Computed values

* cubic KNaTa2O6 (Fm-3m), (001) plane strained biaxially by -4.5%: PBEsol strain energy 96.97 meV atom⁻¹, mean in-plane stress σ∥ (positive = tensile) -30.36 GPa
* rhombohedral VFe4AlSi2 (R-3m), (10-10) plane strained biaxially by -2.25%: r²SCAN+rVV10 strain energy 20.09 meV atom⁻¹, mean in-plane stress σ∥ (positive = tensile) -14.04 GPa
* Cs3AgTe (P63/m), -0.5% uniaxial strain along [0001]: LDA strain energy 0.102 meV atom⁻¹, axial stress under uniaxial loading (tensile positive) -0.179 GPa
* K2NiF4-type dicalcium silicate, shear strain of +3% between the [001] and [100] directions: rigid-ion Morse (force field) strain energy 2.492 meV atom⁻¹, shear stress component 2.418 GPa
* cubic Mg3HgTe4 (P-43m), uniaxial ε_[001] = +3%, ε⊥ = 0: r2SCAN strain energy 4.630 meV atom⁻¹, axial stress under uniaxial loading (tensile positive) 1.428 GPa
* tetragonal AgCd2AlTe4 (I-42m), (001) plane strained biaxially by +1.5%: LDA strain energy 1.954 meV atom⁻¹, mean in-plane stress σ∥ (positive = tensile) 0.701 GPa
* tetragonal Ag2Zn (I4/mmm), (100) plane strained biaxially by +2.4%, remaining dimensions unchanged: MACE-MPA-0 (machine-learned potential) strain energy 9.571 meV atom⁻¹, mean in-plane stress σ∥ (positive = tensile) 3.546 GPa
* Na2TlInBr4 (P2/m), +3% uniaxial strain along [100]: MACE-MPA-0 (machine-learned potential) strain energy 1.344 meV atom⁻¹, axial stress under uniaxial loading (tensile positive) 0.440 GPa
* monoclinic MgSnP2O8 (C2/m), (100) plane strained biaxially by -0.5%: r2SCAN strain energy 0.409 meV atom⁻¹, mean in-plane stress σ∥ (positive = tensile) -1.160 GPa
* Sr2Sb2O7 (Imma), -1.6% biaxial strain in the (001) plane: MACE-MPA-0 (machine-learned potential) strain energy 6.524 meV atom⁻¹, mean in-plane stress σ∥ (positive = tensile) -4.759 GPa
* tetragonal CdZnSnSe4 (I-4), (001) plane strained biaxially by +2%: PBEsol+D3(BJ) strain energy 2.744 meV atom⁻¹, mean in-plane stress σ∥ (positive = tensile) 0.853 GPa
* AlScN2 (C2/m), -3% biaxial strain in the (100) plane: r²SCAN-L strain energy 34.12 meV atom⁻¹, mean in-plane stress σ∥ (positive = tensile) -18.80 GPa
* CdHg2Zn2Se5 (I-4m2), -1% biaxial strain in the (001) plane: vdW-DF-cx strain energy 0.779 meV atom⁻¹, mean in-plane stress σ∥ (positive = tensile) -0.438 GPa
* La6IrO12 (R-3), +2.4% uniaxial strain along [0001]: MACE-MPA-0+D3(BJ) (machine-learned potential) strain energy 3.704 meV atom⁻¹, axial stress under uniaxial loading (tensile positive) 3.027 GPa
* antiperovskite Ca3SnO (Pm-3m), +0.75% biaxial strain in the (110) plane: PET-OMat-S+D3(BJ) (machine-learned potential) strain energy 1.081 meV atom⁻¹, mean in-plane stress σ∥ (positive = tensile) 1.039 GPa
* antifluorite dicalcium silicide, under uniaxial strain of +1.5% in the [001] direction: WC strain energy 1.632 meV atom⁻¹, axial stress under uniaxial loading (tensile positive) 1.177 GPa